Simulation summary

Task: estimate the r2SCAN+rVV10 result for glassy Sb$_{11}$Te$_{59}$Se$_{30}$ (remark: a learned potential made the glass; this method failed its lab check; its conductivities tend to be low).
Answer: 600 K thermal conductivity by the Allen-Feldman (AF) method 0.149 W/(m·K)

Task: estimate the r2SCAN+rVV10 result for glassy Ge$_{22}$Te$_{39}$Se$_{39}$ (remark: a learned potential made the glass; its conductivities tend to be high).
Answer: Cahill-Pohl minimum thermal conductivity at room temperature 0.23 W/(m·K), Cahill minimum lattice thermal conductivity κ$_{min}$ at high temperature 0.24 W/(m·K), longitudinal speed of sound 2.12 km/s and shear wave velocity 1.14 km/s

Task: estimate the r2SCAN+rVV10 result for glassy Ge$_{10}$Te$_{90}$ (at.%) (remark: a learned potential made the glass).
Answer: isochoric specific heat capacity from harmonic phonons at 100 K 0.171 J g⁻¹ K⁻¹, isochoric specific heat capacity from harmonic phonons at 150 K 0.188 J g⁻¹ K⁻¹, isochoric specific heat capacity from harmonic phonons at 200 K 0.194 J g⁻¹ K⁻¹, isochoric specific heat capacity from harmonic phonons at 250 K 0.198 J g⁻¹ K⁻¹, isochoric specific heat capacity from harmonic phonons at room temperature 0.200 J g⁻¹ K⁻¹ and isochoric specific heat capacity from harmonic phonons at 400 K 0.202 J g⁻¹ K⁻¹

Q: What does r2SCAN+rVV10 give for glassy 72.7ZnO·20.3GeO$_{2}$·7In$_{2}$O$_{3}$ (remark: a learned potential made the glass)?
A: The isochoric specific heat capacity from harmonic phonons at 100 K is 0.222 J g⁻¹ K⁻¹, the isochoric specific heat capacity from harmonic phonons at 150 K is 0.313 J g⁻¹ K⁻¹, the isochoric specific heat capacity from harmonic phonons at 200 K is 0.381 J g⁻¹ K⁻¹, the isochoric specific heat capacity from harmonic phonons at 250 K is 0.432 J g⁻¹ K⁻¹, the isochoric specific heat capacity from harmonic phonons at room temperature is 0.469 J g⁻¹ K⁻¹ and the isochoric specific heat capacity from harmonic phonons at 400 K is 0.517 J g⁻¹ K⁻¹.